Calculations on the solute element Sn at the (111)-oriented free surface of cubic Cu (space group Fm3̄m, cubic) (surface: unreconstructed (557), step type: A, terrace width: 12.4 Å, step length per Sn: 7.6 Å, substitution site: mid-terrace Cu (top layer)) with DFT (PBEsol) yield a height relative to the unrelaxed terrace of 0.52 Å and a shortest tin-copper distance of 2.62 Å.
Calculations on MnI(CO)₄⁻ formation through loss of neutral CO in DEA to gaseous MnI(CO)₅ with PBE0-D3(BJ)//ωB97X-D3(BJ) (remark: not checked against measurements) yield a reaction threshold energy from thermochemistry at 0 K of -1.21 eV.
Calculations on the reaction AlH(acac)* → Al(acac)* + H* on Ni(111) (acac: acetylacetonate) with harmonic transition-state theory on RPBE//rev-vdW-DF2 yield a log10 of the reverse rate constant in s⁻¹ at 300 °C, per site at unit coverages of 11.4.
Calculations on an isolated neutral K–Bi atom pair (head-on impact, CM-frame energies, lowest electronic state obtained) with scalar-relativistic PBE0 (remark: not checked against measurements) yield a r_min(E = 300 eV) of 0.900 Å, a r_min(E = 1000 eV) of 0.644 Å and a r_min(E = 3000 eV) of 0.4506 Å.
Calculations on a pseudomorphic Ti film on W(110) with RPBE (remark: the same calculation in r2SCAN+rVV10 missed its lab check on wetting) yield a film growth energy per atom for ML 1 with unstrained bulk metal as the reference (negative sign = wetting) of -0.63 eV, a formation energy per atom of monolayer 2 relative to the unstrained bulk metal of 0.09 eV, a formation energy per atom of monolayer 3 relative to the unstrained bulk metal of 0.09 eV, a surface energy change Δγ at 1 ML, with the film metal referenced to its bulk of -1.39 J m⁻², a cohesive energy per atom of the first monolayer on the substrate, including film–substrate bonding, vs. free atoms (positive = bound) of 5.44 eV and a ΔE_bury per atom (first ML beneath one substrate layer) of 0.41 eV.
With scalar-relativistic Hartree-Fock, we obtain for an isolated neutral Lu–Ir atom pair (head-on impact, CM-frame energies, lowest electronic state obtained) (remark: not checked against measurements) a r_min(E = 300 eV) of 0.979 Å, a r_min(E = 1000 eV) of 0.756 Å and a r_min(E = 3000 eV) of 0.577 Å.
Calculations on the POI + O⁻ channel of DEA to gaseous PO₂I with ωB97M-V//ωB97X-D3(BJ) (remark: not checked against measurements) yield a reaction threshold energy from thermochemistry at 0 K of 3.49 eV.
Calculations on Co at the Σ11 (113)[11̄0] STGB of Ir (fcc) (taking the place of iridium atoms, 8.16 solute atoms per square nanometre) with r2SCAN meta-GGA yield a shortest cobalt-iridium distance of 2.49 Å, a minimum Co-Co distance of 2.72 Å, a Bader charge on the cobalt solute of 0.52 e, an expansion normal to the boundary relative to the clean boundary of -0.17 Å and a μ(Co solute) of 1.92 μ_B.
Calculations on C in place of one Al atom 4.2 Å below the Al/Ni-terminated NiAl(110) surface (C relaxes off the site) with rev-vdW-DF2 (remark: metastable, as a structure with a displaced host atom lies lower) yield a vertical position of C above the clean surface's outermost atoms of -3.44 Å, a C displacement from the ideal lattice site of 1.08 Å, a d_min(C–Ni) of 1.87 Å, a d_min(C–Al) of 2.10 Å, a Bader effective charge of C of -0.98 e and a maximum host-atom displacement of 0.30 Å.
With PBEsol ΔSCF on r2SCAN geometries, we obtain for As on Ge's site next to Ga on Ge's site in diamond-cubic Ge (space group Fd-3m) (at the measured lattice, charge 0, atom: Ga with 3 Ge at 2.42 Å and 1 As at 2.50 Å, part of the defect) (remark: such values missed their lab check, which had only other elements; one k-point can split like atoms by about 0.3 eV) a Ga 2p BE shift referenced to the gallium-on-germanium defect with charge -1 of 0.47 eV.
With optB88-vdW//r2SCAN+rVV10, we obtain for the reaction [C4H7O]* + Ru(dmbd)(CO)3 → [C4H7O]Ru(dmbd)(CO)2* + CO (Ru(dmbd)(CO)3 = tricarbonyl(2,3-dimethylbutadiene)ruthenium) at a full inhibitor layer of butanal (bound by butanal → C4H7O* + ½ H2; 5.6 per nm²) on TiN(100) (clean surface) (1.78 nm² surface unit cell) (remark: not checked against measurements; a spectator ligand has slipped on or left its metal) a transition-state energy relative to the separated reactants of 2.22 eV, an activation barrier from the adsorbed state of 3.09 eV, a ΔE, separated reactants → adsorbed products of 2.21 eV and an overall reaction energy, separated reactants to separated products of 2.24 eV.
With DFT-LDA, we obtain for Zn-doped wurtzite Al₀.₆₇Sc₀.₃₃N with 6.25% cation substitution and compensating N vacancies on 2.08% of N sites (relaxed lattice parameters and positions (zero stress), one Al₂₉Sc₁₆Zn₃N₄₇ SQS, no configurational averaging) a static k value perpendicular to the c-axis at fixed strain of 10.08 and an ε_33^S (static) of 14.18.
Calculations on adsorbed NH₃ on Rh(111) with preadsorbed N at 6.0 atoms/nm² (1.01 nm² surface supercell) with rev-vdW-DF2 (remark: the layer has a lower arrangement that the search missed) yield a Bader net charge Q_ads of 0.23 e, a ΔWF on adsorption of -0.91 eV and a highest harmonic wavenumber of the adsorbate of 3431 1/cm.
Calculations on gaseous SiF2(NHMe)⁺ (singlet, cation of: difluoro(methylamido)silicon) with ωB97X-D3(BJ) yield a ZPVE of 1.703 eV.
With LC-ωPBE-D3(BJ)/SMD//B3LYP-D4, we obtain for the aqueous cleavage of the Sn-O bond of Sn(CH3)(OH)2-OSn(OH)2CH3 (a cluster model of a tin-oxo resist) by oxalic acid (3 additional explicit water molecules, 1 M etchant, pathway in which the metal first binds the incoming group) (remark: this method missed its lab check; includes the metal's uptake of water; the metal may hold too few waters; forms with a further bridge, which can be much lower, were left out) a Gibbs free energy of the reactant complex relative to the separated reactants at 25 °C of -21.5 kJ mol⁻¹, a ΔG for forming the first intermediate, with the bond unbroken and a new non-water ligand on the metal, from the separate reactants at 25 °C of -23.4 kJ mol⁻¹, a Gibbs energy of the Sn–O bond-forming transition state (TS2) at 25 °C measured from the reactants at infinite separation of -9.2 kJ mol⁻¹, a ΔG(IM2) relative to isolated reactants (bond unbroken, new metal-bound group other than H₂O, T = 25 °C) of -66.2 kJ mol⁻¹, a Gibbs energy ΔG of transition state 3 (involving 2 hydrogen transfers) at 25 °C referenced to the reactants at infinite separation of -49.6 kJ mol⁻¹ and an IM3 free energy (ΔG) measured from the separate reactants at 25 °C with a new group other than water attached to the metal before bond cleavage of -70.0 kJ mol⁻¹.
Calculations on a free-standing (10-10) film of 6 cation layers cut from wurtzite (P63mc) AlN (bare) with r2SCAN+rVV10 (remark: not checked against measurements) yield a layer-resolved ECoN averaged over both slab faces, cation layer 1 from the surface of 3.4, a layer-resolved ECoN averaged over both slab faces, cation layer 2 from the surface of 4.0 and a layer-resolved ECoN averaged over both slab faces, cation layer 3 from the surface of 4.0.